Simulation summary

Q: What does HSE06 hybrid DFT give for an Au-on-In substitution in bixbyite indium oxide (space group Ia3̄) (charge +1, spin 1/2, on the In site with 6 O at a mean 2.18 Å, about Ci symmetry, nucleus: In with 6 O at 2.13 to 2.23 Å, 3.87 Å from the atom with the most spin, mean of 2 alike) (remark: this charge is never the stable one; the sign means little, as η is near 1)?
A: The quadrupole coupling eQVzz/h of ¹¹⁵In is -108 MHz and the field-gradient asymmetry η is 0.94.

Task: estimate the HSE06 hybrid DFT result for the complex formed by an In-on-Ga substitution and a B-on-Ga substitution in wurtzite gallium nitride (charge +1, spin 1/2, about C1 symmetry, nucleus: In with 4 N at 2.09 to 2.16 Å, part of the defect, 3.83 Å from the atom with the most spin).
Answer: quadrupole coupling eQVzz/h of ¹¹⁵In 89.0 MHz, field-gradient asymmetry η 0.61 and net spin on the atom (in its Voronoi cell) 0.000 electrons

Task: estimate the HSE06 hybrid DFT result for the complex formed by a W-on-In substitution and a Li-on-Zn substitution in IGZO (InGaZnO₄) (space group P2/m) (Ga and Zn ordered in rows, charge +1, spin 1/2, on the In site with 6 O at a mean 2.19 Å, about C1 symmetry, nucleus: In with 6 O at 2.13 to 2.29 Å, 3.34 Å from the atom with the most spin) (remark: sensitive to the k-mesh).
Answer: quadrupole coupling eQVzz/h of ¹¹⁵In 173 MHz, field-gradient asymmetry η 0.59, net spin on the atom (in its Voronoi cell) 0.017 electrons, net s spin on the atom (in its PAW sphere) 0.014 electrons, net p spin on the atom (in its PAW sphere) 0.005 electrons and net d spin on the atom (in its PAW sphere) 0.001 electrons

Q: What does PBEsol on HSE06 geometries give for the complex formed by an In-on-Sn substitution and a Ga-on-Sn substitution in rutile tin dioxide (charge -1, spin 1/2, about Cs symmetry, nucleus: In with 6 O at 2.11 to 2.28 Å, part of the defect, 2.28 Å from the atom with the most spin)?
A: The quadrupole coupling eQVzz/h of ¹¹⁵In is 131 MHz and the net spin on the atom (in its Voronoi cell) is -0.004 electrons.